Simulation summary

one-shot HSE06 on r2SCAN+rVV10 orbitals and geometries gives a polar o-phase (Pca21) ZrO₂ (101) film with 8 layers of metal ions and vacuum on both sides (polar c axis, 37 Å² surface cell with 1 H₂O adsorbed per face and 1 H⁺ moved from the P+ face to the P− face) (remark: not checked against measurements; sensitive to the arrangement of H) an IP − IP_bare (each from the bulk valence band edge and averaged over both faces) of -0.34 eV.